* Cu₃Be₂B₃Te₈ in #81: r2SCAN+rVV10 mass density 6.04 g cm⁻³, energy relative to competing phases 121 meV per atom, cohesive energy of the solid 3.69 eV/atom
* Ti₃Cd₂B₄ in #164: r2SCAN+rVV10 mass density 6.28 g cm⁻³, energy relative to competing phases 18 meV per atom, cohesive energy of the solid 5.50 eV/atom, electronic DOS g(E_F) 0.22 per eV per atom
* LiLa2CoO6 in I4/m: r2SCAN meta-GGA mass density 6.59 g cm⁻³, energy relative to competing phases -8 meV per atom, cohesive energy of the solid 5.71 eV/atom
* Cu₃Sc₂AlO₆ in #12: r2SCAN meta-GGA mass density 4.76 g cm⁻³, energy relative to competing phases 40 meV per atom, cohesive energy of the solid 5.82 eV/atom
* ScCo₃Si₂ in #74, no spin: r2SCAN meta-GGA mass density 6.13 g cm⁻³, cohesive energy of the solid 5.18 eV/atom, electronic DOS g(E_F) 0.331 per eV per atom
* KYTh₂O₆ in #164: r2SCAN meta-GGA mass density 7.24 g cm⁻³, energy relative to competing phases 118 meV per atom, cohesive energy of the solid 6.99 eV/atom
* CsLaIr₄Ge₄ in #129: DFT (PBEsol) mass density 10.39 g cm⁻³, energy relative to competing phases 28 meV per atom, electronic DOS g(E_F) 0.45 per eV per atom
* Hf₂Zn₂N in #2: r2SCAN meta-GGA mass density 10.85 g cm⁻³, cohesive energy of the solid 4.88 eV/atom, electronic DOS g(E_F) 0.272 per eV per atom